Simulation summary

formula	symmetry	case	functional	remark	result
aluminium nitride	-	substitutional Zn on the Al site, in its lowest form at each charge	HSE	not checked against measurements	Ω_rel at q = 0 4.2 Å^3; slope of the defect formation energy versus biaxial strain in the (001) plane (tensile positive) for charge state 0 -132 meV/%; dE_f/dε (uniaxial stress ∥ [100], tensile ε > 0, q = 0) -47 meV/%
CuAu-I ordered InGaAs₂	-	substitutional Mn on the Ga site, an ordered alloy, in its lowest form at each charge	HSE	not checked against measurements	V_rel (q = -1, E_F = VBM) 4.8 Å^3; relaxation volume in charge state -1 with the Fermi level at the conduction band minimum -11.8 Å^3; formation energy shift per percent of tensile biaxial (001) strain, q = -1, at E_F = E_V -3 meV/%; slope of defect formation energy vs. tensile strain, uniaxial stress loading along tetragonal [100], charge -1, Fermi level at VBM -1 meV/%
3C-carborundum	-	B-O pair (B_C–O_C), in its lowest form at each charge	r²SCAN	not checked against measurements	V_rel (q = +1, E_F = VBM) 4.0 Å^3; relaxation volume in charge state +1 with the Fermi level at the conduction band minimum 3.5 Å^3; biaxial strain coefficient of the defect formation energy ((001) plane, tensile positive), lowest value over all orientations, charge state +1, Fermi energy at the valence-band edge -87 meV/%; biaxial strain coefficient of the defect formation energy ((001) plane, tensile positive), highest value over all orientations, charge state +1, Fermi energy at the valence-band edge -53 meV/%; rate of change of the formation energy with uniaxial-stress tensile strain along [110], q = +1, Fermi energy at the valence band edge, lowest value over orientations -66 meV/%; strain coefficient of the formation energy (tension positive) for uniaxial loading along [110] with free lateral relaxation, most positive over orientations, charge +1, Fermi level at E_V -20 meV/%
zirconium disilicide	#63	off-center N on the Si site, the 4c Si site whose nearest neighbor is Si at 2.39 Å	r²SCAN	-	relaxation volume V_rel calculated with a supercell of 216 lattice sites -2.2 Å^3; shortest defect–Si distance 1.80 Å; displacement of the N defect atom from its site center 0.68 Å; QTAIM charge of the N defect atom -1.82 e
iridium	#225	substitutional P	r²SCAN	-	relaxation volume V_rel calculated with a supercell of 216 lattice sites 0.1 Å^3; shortest defect–Ir distance 2.43 Å; displacement of the P defect atom from its site center 0.43 Å; QTAIM charge of the P defect atom 0.18 e
MgO	Fm-3m	vacancy of Mg, in its lowest form at each charge	DD-r²SCAN	not checked against measurements	Ω_rel at q = 0 2.7 Å^3
hafnon (hafnium(IV) silicate)	-	substitutional Sn on the Hf site, in its lowest form at each charge	r²SCAN	not checked against measurements	Ω_rel at q = 0 -1.0 Å^3; slope of the defect formation energy versus biaxial strain in the (001) plane (tensile positive) for charge state 0 50 meV/%; dE_f/dε (uniaxial stress ∥ [100], tensile ε > 0, q = 0) 24 meV/%
monoclinic hafnium(IV) oxide	-	S-vacancy pair (S_O–Vac_O), in the lowest form on its migration path	r²SCAN	a rival form or path lies close; not checked against measurements	Ω_rel at q = 0 2.1 Å^3
germanium	-	H in an interstitial position, in its lowest form at each charge	HSE	-	V_rel (q = -1, E_F = VBM) 4.4 Å^3; relaxation volume in charge state -1 with the Fermi level at the conduction band minimum -3.8 Å^3; formation energy shift per percent of tensile biaxial (001) strain, q = -1, at E_F = E_V -26 meV/%; rate of change of the formation energy with uniaxial-stress tensile strain along [110], q = -1, Fermi energy at the valence band edge, lowest value over orientations -13 meV/%; strain coefficient of the formation energy (tension positive) for uniaxial loading along [110] with free lateral relaxation, most positive over orientations, charge -1, Fermi level at E_V -12 meV/%
NiSi	Pnma	interstitial H	r²SCAN	-	relaxation volume V_rel calculated with a supercell of 192 lattice sites 3.3 Å^3; shortest defect–Ni distance 1.67 Å; QTAIM charge of the H defect atom -0.29 e
elemental silicon	-	C-H pair (Cᵢ–Hᵢ), in its lowest form at each charge	HSE	-	V_rel (q = +1, E_F = VBM) 10.8 Å^3; relaxation volume in charge state +1 with the Fermi level at the conduction band minimum 8.0 Å^3; biaxial strain coefficient of the defect formation energy ((001) plane, tensile positive), lowest value over all orientations, charge state +1, Fermi energy at the valence-band edge -160 meV/%; biaxial strain coefficient of the defect formation energy ((001) plane, tensile positive), highest value over all orientations, charge state +1, Fermi energy at the valence-band edge 70 meV/%; rate of change of the formation energy with uniaxial-stress tensile strain along [110], q = +1, Fermi energy at the valence band edge, lowest value over orientations -83 meV/%; strain coefficient of the formation energy (tension positive) for uniaxial loading along [110] with free lateral relaxation, most positive over orientations, charge +1, Fermi level at E_V 84 meV/%
L12 scandium trialuminide	#221	substitutional P on the Sc site	GGA-PBEsol	not checked against measurements	relaxation volume 3.8 Å^3; biaxial strain coefficient of the defect formation energy ((001) plane, tensile positive), lowest value over all orientations -74 meV/%; largest (most positive or least negative) strain derivative of the formation energy among defect orientations, (001) biaxial tension -15 meV/%; dE_f/dε for uniaxial stress ∥ [100] (ε > 0 in tension, min. over orientations) -30 meV/%; maximum ∂E_form/∂ε over orientations, uniaxial tension along [100] with lateral relaxation 18 meV/%